intermediate of the gas-phase ligand exchange Ni(EtCp)2 + AlCl3 → Ni(EtCp)Cl + Al(EtCp)Cl2, triplet, with both the old and the new bonds
functional: ωB97M-V//ωB97X-D3(BJ)
remark: not checked against measurements
H_rel (298 K, separated reactants as zero): -67.2 kJ mol⁻¹

the reactant complex of the gas-phase insertion Al(CH3CH(CH3)O)(CH3)2 + GeH2 → Al(CH3CH(CH3)O)(GeH2CH3)(CH3), singlet
functional: PW6B95-D3(BJ)//ωB97X-D3(BJ)
remark: not checked against measurements
H_rel (298 K, separated reactants as zero): -153.0 kJ mol⁻¹

the product complex of the gas-phase ligand exchange Ni(tmeda)Cl2 + Al(C2H5)3 → Ni(tmeda)(C2H5)Cl + Al(C2H5)2Cl, triplet; tmeda: tetramethylethylenediamine
functional: PBE0-D3(BJ)//ωB97X-D3(BJ)
remark: not checked against measurements
H_rel (298 K, separated reactants as zero): -111.5 kJ mol⁻¹

the reactant complex of the gas-phase ligand exchange NiHCl + BH3 → NiH2 + BH2Cl, triplet
functional: r²SCAN-D4//ωB97X-D3(BJ)
remark: not checked against measurements
H_rel (298 K, separated reactants as zero): -243.5 kJ mol⁻¹

reactant complex of the gas-phase protolysis Sc(acac)3 + CH3OH → Sc(CH3O)(acac)2 + Hacac, singlet; Hacac: acetylacetone (enol), acac: acetylacetonate
functional: r²SCAN-D4//ωB97X-D3(BJ)
remark: not checked against measurements
H_rel (298 K, separated reactants as zero): -37.3 kJ mol⁻¹

ligand-transfer intermediate in the gas-phase reaction WO(CH3)Cl3 + Al(CH3)3 → WO(CH3)2Cl2 + Al(CH3)2Cl, singlet, with both the old and the new bonds
functional: ωB97M-V//ωB97X-D3(BJ)
remark: not checked against measurements
H_rel (298 K, separated reactants as zero): -28.6 kJ mol⁻¹

product complex of the gas-phase protolysis Rh(MeCp)(chd) + CH3CH2OH → Rh(CH3CH2O)(chd) + MeCpH, singlet; MeCpH: 1-methylcyclopentadiene, chd: 1,3-cyclohexadiene
functional: PW6B95-D3(BJ)//ωB97X-D3(BJ)
remark: not checked against measurements
H_rel (298 K, separated reactants as zero): 94.6 kJ mol⁻¹

an intermediate of the gas-phase ligand exchange Si(OCH3)4 + SiH3N(CH3)2 → Si(N(CH3)2)(OCH3)3 + SiH3OCH3, singlet, with both the old and the new bonds
functional: PBE0-D3(BJ)//ωB97X-D3(BJ)
remark: not checked against measurements
H_rel (298 K, separated reactants as zero): 29.0 kJ mol⁻¹